Q: What does PET-MAD-S 1.6+D3(BJ) (machine-learned potential) give for tetragonal ordered In$_{0.8}$Ga$_{0.2}$P (space group I$\bar{4}$)?
A: The lowest optical phonon at the zone centre (negative if imaginary) is 79.90 cm⁻¹.

Task: estimate the PET-OMat-S (machine-learned potential) result for tetragonal Hf$_3$RuPd$_2$ (space group P4/mmm).
Answer: lowest optical phonon at the zone centre (negative if imaginary) 51.54 cm⁻¹

Q: What does EAM (force field) give for monoclinic Co$_3$PdNi$_6$ (space group P2$_1$/m)?
A: The lowest optical phonon at the zone centre (negative if imaginary) is 92.90 cm⁻¹.

Q: What does PBEsol give for monoclinic Fe$_5$Pd$_7$ (space group C2/m)?
A: The lowest optical phonon at the zone centre (negative if imaginary) is 42.46 cm⁻¹.

Task: estimate the PBEsol result for tetragonal ThCuAsO (space group P4/nmm).
Answer: lowest optical phonon at the zone centre (negative if imaginary) 78.05 cm⁻¹

Task: estimate the PET-OMat-S (machine-learned potential) result for tetragonal RuNi$_8$ (space group I4/mmm).
Answer: lowest optical phonon at the zone centre (negative if imaginary) 164.3 cm⁻¹

Q: What does PBEsol give for rhombohedral NiAgCu$_2$ (space group R3m)?
A: The lowest optical phonon at the zone centre (negative if imaginary) is 38.56 cm⁻¹.

Q: What does MACE-MPA-0 (machine-learned potential) give for La5GaSe4 (space group I4/m)?
A: The lowest optical phonon at the zone centre (negative if imaginary) is 67.39 cm⁻¹.

Task: estimate the PET-OMAD-S (machine-learned potential) result for tetragonal HfTiZnGa (space group I$\bar{4}$m2).
Answer: lowest optical phonon at the zone centre (negative if imaginary) 151.4 cm⁻¹

Task: estimate the SevenNet-0 (machine-learned potential) result for monoclinic Sr$_3$Mg$_2$Al$_4$ (space group C2/m).
Answer: lowest optical phonon at the zone centre (negative if imaginary) 49.87 cm⁻¹

Task: estimate the MACE-MPA-0 (machine-learned potential) result for monoclinic Ca$_2$AgGaN (space group P2$_1$/m).
Answer: lowest optical phonon at the zone centre (negative if imaginary) 63.73 cm⁻¹

Task: estimate the EAM (force field) result for tetragonal Ti$_3$MoNi$_2$ (space group P4/mmm) (remark: doubtful: it relaxed to a cell whose proportions differ from the given one's by over 8%).
Answer: lowest optical phonon at the zone centre (negative if imaginary) 116.5 cm⁻¹

Q: What does PBEsol give for FeCo3Ni4 (space group R3m)?
A: The lowest optical phonon at the zone centre (negative if imaginary) is 52.22 cm⁻¹.

Task: estimate the PBEsol result for tetragonal V$_3$Ag$_2$ (space group I4/mmm).
Answer: lowest optical phonon at the zone centre (negative if imaginary) 101.2 cm⁻¹

Q: What does PBEsol give for monoclinic La$_2$CoAg (space group P2$_1$/m)?
A: The lowest optical phonon at the zone centre (negative if imaginary) is 48.14 cm⁻¹.

Q: What does PBEsol give for MnFe2Ni3 (space group P4/nmm)?
A: The lowest optical phonon at the zone centre (negative if imaginary) is 117.2 cm⁻¹.

Q: What does EAM (force field) give for tetragonal Fe$_3$Co (space group P4/nmm)?
A: The lowest optical phonon at the zone centre (negative if imaginary) is 110.1 cm⁻¹.

Q: What does PET-OMat-S (machine-learned potential) give for cubic Ba$_2$Sr$_6$Au (space group Fm$\bar{3}$m)?
A: The lowest optical phonon at the zone centre (negative if imaginary) is 33.59 cm⁻¹.

Task: estimate the SevenNet-0 (machine-learned potential) result for monoclinic ordered GaP$_{0.8}$Sb$_{0.2}$ (space group Cm).
Answer: lowest optical phonon at the zone centre (negative if imaginary) 57.13 cm⁻¹

Task: estimate the SevenNet-0+D3(BJ) (machine-learned potential) result for hexagonal LaFI$_2$ (space group P6$_3$/mmc).
Answer: lowest optical phonon at the zone centre (negative if imaginary) 13.51 cm⁻¹

Task: estimate the MACE-MPA-0 (machine-learned potential) result for hexagonal TiCoSn (space group P6$_3$/mmc).
Answer: lowest optical phonon at the zone centre (negative if imaginary) 79.24 cm⁻¹

Task: estimate the PBEsol result for monoclinic B$_5$P$_2$AsSb$_2$ (space group C2).
Answer: lowest optical phonon at the zone centre (negative if imaginary) 162.7 cm⁻¹

Task: estimate the PBEsol result for Ag3TeSe4 (space group Pmn21).
Answer: lowest optical phonon at the zone centre (negative if imaginary) 18.92 cm⁻¹

Task: estimate the PET-MAD-S 1.6+D3(BJ) (machine-learned potential) result for NaBaHgBi (space group F-43m).
Answer: lowest optical phonon at the zone centre (negative if imaginary) 43.35 cm⁻¹